DFT results

Task: estimate the DFT-PBEsol result for orthorhombic Ti6CrGa5 (No. 71).
Answer: density of states N(E) averaged over approximately E_F ± 0.4 eV 0.791 states/eV per atom, arithmetic mean of the Voigt and Reuss shear moduli 61.27 GPa, Young's modulus E in the Hill approximation 159.7 GPa, Voigt-Reuss-Hill Poisson ratio ν_VRH 0.303, longitudinal acoustic velocity (polycrystalline average) 5.823 km s⁻¹ and S-wave velocity of the polycrystalline material 3.093 km s⁻¹

Q: What does hybrid DFT (HSE06) give for Al-site Ga (GaAl) in orthorhombic yttrium orthoaluminate (site fraction 1/8)?
A: The theoretical largest spacing between adjacent energy levels near the Fermi level is 7.426 eV and the theoretical energy gap between occupied and unoccupied states is 7.426 eV.

Q: What does HSE03 give for the (11-20) surface of TlAsTe2 (R3m) (6.2 Å film)?
A: The VBM depth below vacuum is 4.97 eV.

Q: What does PET-OMat-S (machine-learned potential) give for orthorhombic NbWCo10Pt2Al2 (No. 44)?
A: The B_0 is 193 GPa.

Q: What does hybrid DFT (HSE06) give for tetragonal Sc5CoAg4 (No. 123)?
A: The theoretical bandgap is 0.00 eV.

Q: What does TPSS give for Sb substituting for Mo (site 2 of 3) in TiMo3Se2Te6 (P3m1) (16.7% Sb)?
A: The density of states N(E) averaged over approximately E_F ± 0.4 eV is 0.354 states/eV per atom.

Task: estimate the hybrid DFT (HSE06) result for Si-site Pt (PtSi) in orthorhombic magnesium orthosilicate (Mg2SiO4) (No. 36) (site fraction 1/10).
Answer: theoretical largest spacing between adjacent energy levels near the Fermi level 4.361 eV and theoretical energy gap between occupied and unoccupied states 4.361 eV
When undoped Mg2SiO4 (forsterite, Pnma) is measured, the band gap is 8.7 eV (300 K, normal-incidence specular reflectance).

Task: estimate the DFT (r2SCAN) result for BaLaAgS3 (P21/m).
Answer: a 7.407 Å, b 4.310 Å and c lattice constant 9.659 Å